Computed values

According to r2SCAN meta-GGA, La6IrPt5 (C2/m) has an imaginary dielectric function ε2 (interband only) at 3 eV of 16 and an imaginary dielectric function ε2 (interband only) at 5 eV of 9.2.

According to r2SCAN+U, V₄TiCoO₁₂ (No. 5) has a band gap pressure coefficient of 2.7 meV/GPa, a theoretical bandgap volume deformation potential αV of -0.14 eV, a theoretical aV (lowest direct gap) of -0.28 eV, a logarithmic volume derivative of the magnetic moment of 0.08 and a B of 51.6 GPa.

At the r2SCAN meta-GGA level, GaPtPd₂ (No. 69) shows an elastic constant C11 of 222 GPa, an elastic constant C12 of 167 GPa, an elastic constant C13 of 164 GPa, an elastic constant C22 of 245 GPa, an elastic constant C23 of 154 GPa and an elastic constant C33 of 242 GPa.

According to r2SCAN+rVV10, Bi₂AgMgBa (No. 119) has a CIELAB lightness L* of 71, a color coordinate a* of -1, a yellowness (b*) of -6 and a colour coordinate C* (CIELAB) of 6.

According to r2SCAN meta-GGA, Zn₄Pd₄Y₃ (No. 71) has a formation energy from the elements of -0.72 eV/atom.

According to r2SCAN+U, NiBiPoO₆ (No. 163) has a magnetic moment per atom of 0.00 μB per atom.

According to r2SCAN meta-GGA, GaZnON (No. 156) has a 3d-projected electron count per Zn site in the occupied bands of 9.9, a barycentre of the filled part of the Zn 3d band referenced to the valence band edge Ev of -5.93 eV, a 4s-projected electron count per Ga site in the occupied bands of 0.7, a barycentre of the filled part of the Ga 4s band referenced to the valence band edge Ev of -7.85 eV, a 4p-projected electron count per Ga site in the occupied bands of 0.9 and a barycentre of the filled part of the Ga 4p band referenced to the valence band edge Ev of -4.92 eV.

According to r2SCAN+rVV10, V₂TiS₆ (No. 12) has a principal EFG component Vzz at the Ti site of -2.83 ×10²¹ V/m², an EFG asymmetry parameter η at the Ti site of 0.76, an abs(CQ) for Ti of 16.9 MHz, a highest ν_NQR(Ti) of 3.39 MHz, a principal EFG component Vzz at the V site of -4.15 ×10²¹ V/m² and an EFG asymmetry parameter η at the V site of 0.31.

At the r2SCAN+rVV10 level, NbCs₂Cl₆ (No. 225) shows a site-projected magnetic moment of Nb of 0.64 μ_B.

At the r2SCAN meta-GGA level, InRu₆Zr₅ (No. 71) shows an atomic volume of 17.1 Å^3/atom.

According to HSE06 hybrid DFT, Tl2ReO2F4 (C2/m) has a theoretical Eg (direct) of 3.29 eV.

At the GW (G0W0 from r2SCAN) level, GeSi (Pmma) shows a theoretical Eg (direct) of 1.28 eV, a Z_VBM of 0.78, a quasi-particle pole strength at the conduction band bottom of 0.79, a theoretical electronic band gap Eg with SOC included of 1.00 eV and a theoretical minimum direct band gap with spin-orbit coupling of 1.24 eV. As measured, Si0.5Ge0.5 (alloy, amorphous) has an optical gap of 1.43 eV (film, hydrogenated a-Si,Ge:H, about 50 at.% Ge, magnetron sputtered, Tauc plot).

At the r2SCAN meta-GGA level, FeZr₃ (No. 62) shows a mean Bader effective charge QB of Zr of 0.69 e and a mean Bader effective charge QB of Fe of -2.08 e.

At the r2SCAN meta-GGA level, Zn₄IrMg (No. 191) shows an unscreened intraband plasma energy of 6.02 eV, a smallest eigenvalue of the unscreened plasma frequency tensor of 4.82 eV, a lowest plasmon frequency of 14.68 eV, a negative of the ratio of the real to the imaginary part of the permittivity at 633 nm of 0.58, a total solar absorptance of an opaque surface of 36 % and a luminous transmittance T_lum for a 10 nm thin film of 32 %.

At the r2SCAN meta-GGA level, ZnAu₆Mg (No. 123) shows a shear modulus μ of 21.8 GPa, a Young's modulus (Y) of 62.2 GPa, a Poisson's coefficient ν of 0.42, a density ρ of 15.5 g/cm3, a B of 136 GPa and a universal anisotropy index A^U of 0.69.

At the r2SCAN+U level, NpFeCd₂O₆ (No. 2) shows a mean Bader effective charge QB of Cd of 1.32 e, a mean Bader effective charge QB of Fe of 1.55 e, a mean Bader effective charge QB of Np of 2.78 e and a mean Bader effective charge QB of O of -1.16 e.

At the r2SCAN meta-GGA level, Ir₂YGe₂ (No. 129) shows an imaginary dielectric function ε2 (interband only) at 3 eV of 11 and an imaginary dielectric function ε2 (interband only) at 5 eV of 8.3.

According to r2SCAN meta-GGA, Ru₂HfY (No. 225) has a R(450 nm) of 38 %, a R(550 nm) of 47 %, a R(633 nm) of 50 % and a R(650 nm) of 51 %.

According to r2SCAN meta-GGA, Mo2Co3Ir3 (Pm) has a formation energy from the elements of -0.15 eV/atom.

According to r2SCAN+rVV10, In₂MgSrI₆ (No. 146) has a first-neighbor distance r(Mg–I) of 2.90 angstrom, a first-neighbor distance r(Sr–I) of 3.22 angstrom and a first-neighbor distance r(In–I) of 3.45 angstrom.

According to r2SCAN meta-GGA, Al₂ZnAgSc₄ (No. 166) has a first-neighbor distance r(Sc–Zn) of 2.90 angstrom, a first-neighbor distance r(Sc–Al) of 2.92 angstrom and a first-neighbor distance r(Sc–Ag) of 2.95 angstrom.

According to r2SCAN meta-GGA, Sr6Ca3Ir (Cmcm) has a 5d-projected electron count per Ir site in the occupied bands of 9.0 and a centre of gravity of the occupied Ir 5d states with respect to the Fermi energy of -1.83 eV.

At the r2SCAN+rVV10 level, HfLi₂Rb₂Se₄ (No. 12) shows an electron effective mass along b of 0.22 mₑ and a me*[001] of 0.88 mₑ.

According to r2SCAN meta-GGA, the 193Ir Mössbauer spectrum of MgIr2Cu (C2/m) has an isomer shift at Ir nuclei with respect to a metallic Ir absorber of 0.24 mm/s.

According to r2SCAN meta-GGA, EuHfS3 (Pnma) has an abs(CQ) for Hf of 473 MHz and a highest ν_NQR(Hf) of 97.4 MHz.

According to r2SCAN+rVV10 shifted to the HSE06 gap, gallium(I) tetrachloroaluminate (GaAlCl₄) (No. 52) has a refractive index along the a axis at 589 nm of 1.90, an index of refraction along b at a wavelength of 589 nm of 1.87 and a refractive index n in the crystallographic c direction at λ = 589 nm of 1.87.

At the r2SCAN meta-GGA level, CaPt3Ge2 (P6/mmm) shows a mean Bader effective charge QB of Ca of 1.50 e, a mean Bader effective charge QB of Pt of -0.80 e and a mean Bader effective charge QB of Ge of 0.45 e.

At the r2SCAN+rVV10 level, Sr₄Sb₂S (No. 64) shows an average electron effective mass of 0.41 mₑ.

At the r2SCAN+rVV10 shifted to the HSE06 gap level, Cd₄Te₃Se (No. 160) shows a theoretical absorption onset relative to the band gap of 0.09 eV, a direct absorption onset at α = 10 μm⁻¹ of 2.74 eV, a coefficient of direct absorption for 589 nm light of 4.1 per μm and a photovoltaic efficiency limit of a 0.5 μm film from direct optical transitions of 29.7 %.

According to r2SCAN meta-GGA, SnPt₈La₃ (No. 160) has an imaginary dielectric function ε2 (interband only) at 3 eV of 17 and an imaginary dielectric function ε2 (interband only) at 5 eV of 9.1.

According to r2SCAN+U+rVV10, NiKCs₂Br₆ (No. 164) has a magnetic moment per atom of 0.10 μB per atom.

At the r2SCAN meta-GGA level, PtIr₃La₂Si₄ (No. 115) shows an ωp of 3.92 eV, a Fermi velocity vF (rms) of 4.73 ×10⁵ m/s, a bulk resistivity × electron mean free path of 16.1 ×10⁻¹⁶ Ω m², a minimum plasma energy ħω_p of 2.04 eV, a largest principal plasma frequency of 4.59 eV and a ρλ along the most favorable axis of 12.0 ×10⁻¹⁶ Ω m².